First-principles data

At the r²SCAN level, NiAl (CsCl-type) Σ9[11̄0](221) STGB with Cl on Al sites (1.35 solutes per nm² of boundary) (remark: a lower structure may exist) shows a shortest Cl-Ni distance of 2.18 Å, a shortest Cl-Al distance of 2.59 Å, a Bader charge of the Cl solute of -0.75 e and an expansion normal to the boundary, relative to the clean one of 0.06 Å.